{"formula": "Co", "sg": "Fm3̄m", "case": "H-O interstitial pair, 108-site supercell, pair separation 3.56 Å, 1 common host neighbor, H coordinated by 6 Co and O by 6 Co", "xc": "DFT-r2SCAN", "relaxation volume difference ΔΩ_rel (pair minus sum of isolated defects) [Å3]": 0.0, "greatest distance moved by a host atom [Å]": 0.18, "H Bader charge [e]": -0.32, "closest H-Co contact [Å]": 1.68, "O Bader charge [e]": -1.16, "closest O-Co contact [Å]": 1.88}
{"formula": "Mo", "sg": "Im3̄m", "case": "substitutional Ti-P pair (both on Mo sites), separated by 4.46 Å, their lattice sites by 4.46 Å, 2 host atoms adjacent to both, 108-site supercell", "xc": "DFT-r2SCAN", "relaxation volume difference ΔΩ_rel (pair minus sum of isolated defects) [Å3]": 0.0, "greatest distance moved by a host atom [Å]": 0.02, "Ti Bader charge [e]": 1.22, "closest Ti-Mo contact [Å]": 2.74, "Ti off-site displacement [Å]": 0.00, "P Bader charge [e]": -1.02}
{"formula": "Ru", "sg": "P6₃/mmc", "case": "F-S pair, with F off-centre on a vacant Ru site and S on the Ru site,, 2.59 Å pair in a 96-site cell, parent sites 2.71 Å apart, no host atom common to both first shells, F–Ru coordination number 3", "xc": "DFT-r2SCAN", "relaxation volume difference ΔΩ_rel (pair minus sum of isolated defects) [Å3]": -0.4, "greatest distance moved by a host atom [Å]": 0.10, "F Bader charge [e]": -0.70, "closest F-Ru contact [Å]": 2.19, "F off-site displacement [Å]": 0.79, "S Bader charge [e]": -0.52}